DFT results

compound; space group; system; functional; remark; mean atomic volume [Å3/atom]
Cd6MgS6Se2Zn; Fmm2; -; PET-MAD-S 1.6 (machine-learned potential); -; 25
Co8BC3; C2/m; no spin; r2SCAN meta-GGA; -; 9
AlFe4Si3; P4/mmm; (100) in-plane biaxial strain of -2.4%; LAK; -; 10
CdSiF6; R-3; -; DFT (PBEsol); -; 13
Sr2Pt4Si3; I-4m2; -2% biaxial strain in the (100) plane; DFT (PBEsol); -; 19
ScTaC2; Pmmn; -; DFT (PBEsol); -; 11
BaPdAuGa; R3m; -; r2SCAN meta-GGA; -; 25
Ba2PtCu; R3m; -1.5% biaxial strain in the (0001) plane; PET-OMat-S (machine-learned potential); -; 37
Zr2Nb3CrN6; P3m1; -; DFT (PBEsol); -; 11
AsCsK2O4; I-42m; -; HSE06 hybrid DFT; -; 21
OSbSe; I4/mmm; -; r2SCAN meta-GGA; -; 19
CoNiZr2; Amm2; -2% [001] uniaxial strain; EAM (force field); doubtful: it relaxed to a cell whose proportions differ from the given one's by over 8%; 16